Lu2NbO5(OH) (P-1, #2) by r²SCAN -> density ρ 8.03 g/cm³, signed distance to the hull of all other phases (positive above) 29 meV per atom, energy of cohesion 6.61 eV/atom
WNF3 (Cmc2_1, #36), spin polarization neglected by r2SCAN+U+rVV10 -> density ρ 6.50 g/cm³
perovskite Mn2CrSbO6 by r2SCAN+U -> formation enthalpy -2.00 eV/atom
Ta3Os (I4/mmm, #139) by GGA-PBE -> density ρ 17.88 g/cm³, energy of cohesion 8.47 eV/atom, DOS at the Fermi level 0.43 per eV per atom
Zn2FeTaO6 (R3) by r2SCAN+U -> formation enthalpy -2.21 eV/atom
BaCu5Al2Ge (Cmcm) by r²SCAN -> mean atomic volume 17.3 A^3/atom
UNiSi (Pnma, #62), spin polarization neglected by r²SCAN -> formation enthalpy -0.37 eV/atom
K2Cu8S7 (P3m1, #156) by r²SCAN -> density ρ 4.43 g/cm³, signed distance to the hull of all other phases (positive above) 31 meV per atom, energy of cohesion 3.64 eV/atom, DOS at the Fermi level 0.57 per eV per atom
BaCu2Se2 (I4/mmm, #139) by r2SCANh -> magnetization M 0.00 μB/atom
LuCuMg3S5 (Imm2) by r²SCAN -> density ρ 4.27 g/cm³, energy of cohesion 4.36 eV/atom
MgH2SO4F2 (P2_1/c, #14) by r²SCAN -> electronic dielectric permittivity εel (r2SCAN meta-GGA) 2.03
K3PtAuC4 (P6_3mc, #186) by r²SCAN -> compression modulus 36 GPa